{"formula": "orthorhombic BeSiN2", "sg": "Pna21", "case": "(010) surface, 5.7 Å film", "xc": "HSE06 hybrid DFT", "computed smallest direct gap [eV]": 5.444}
{"formula": "RbTlAu2I4", "sg": "#23", "xc": "HSE06 hybrid DFT", "computed smallest direct gap [eV]": 3.549}
{"formula": "ordered GaTe0.5S0.5", "sg": "#186", "xc": "SCAN+rVV10", "computed smallest direct gap [eV]": 0.951}
{"formula": "MgCdZn2Te4", "sg": "P3m1", "case": "(11-20) surface, 6.6 Å film", "xc": "r2SCAN meta-GGA", "computed smallest direct gap [eV]": 2.615}
{"formula": "TlTaF6 (001)", "sg": "#225", "case": "9.4 Å thin film", "xc": "HSE06 hybrid DFT", "computed smallest direct gap [eV]": 6.996}
{"formula": "BaSiF6 (11-20)", "sg": "#166", "case": "10.8 Å thin film", "xc": "r2SCAN meta-GGA", "computed smallest direct gap [eV]": 8.160}
{"formula": "Sr5N2S2 (010)", "sg": "#12", "case": "4.9 Å thin film", "xc": "HISS", "computed smallest direct gap [eV]": 2.096}
{"formula": "Ca2ZnNAs", "sg": "P21/m", "xc": "HSE06 hybrid DFT", "computed smallest direct gap [eV]": 1.684}
{"formula": "MgY2HfO6", "sg": "P21/c", "case": "(010) surface, 8.5 Å film", "xc": "HSE06 hybrid DFT", "computed smallest direct gap [eV]": 4.502}
{"formula": "Li2Ba2ZrS5 (010)", "sg": "#12", "case": "4.0 Å thin film", "xc": "HISS+SOC", "computed smallest direct gap [eV]": 3.864}
{"formula": "LiInSe2 (10-10)", "sg": "#166", "case": "6.7 Å thin film", "xc": "GGA-PBEsol", "computed smallest direct gap [eV]": 1.187, "measured": "bulk LiInSe2 (Pna21): band gap = 2.86 eV"}
{"formula": "MgZn2N2 (11-20)", "sg": "#164", "case": "9.9 Å thin film", "xc": "HISS", "computed smallest direct gap [eV]": 2.120}
{"formula": "ordered Ga0.8Al0.2Sb (100)", "sg": "#82", "case": "9.7 Å thin film", "xc": "r2SCAN meta-GGA", "computed smallest direct gap [eV]": 0.992, "measured": "Ga0.8Al0.2Sb (alloy, F-43m): band gap = 0.94 eV (300 K, cast ingot, p-type 8.6e17 to 2.8e18 cm-3, optical)"}
{"formula": "Zn6S5Te (100)", "sg": "#5", "case": "17.4 Å thin film", "xc": "HSE06 hybrid DFT", "computed smallest direct gap [eV]": 2.847}
{"formula": "AgBiSF2", "sg": "#63", "xc": "r²SCAN+D3(BJ)", "computed smallest direct gap [eV]": 3.006}
{"formula": "ordered Mg0.5Cd0.25Hg0.25Se (11-20)", "sg": "#156", "case": "10.7 Å thin film", "xc": "HSE06 hybrid DFT", "computed smallest direct gap [eV]": 2.189}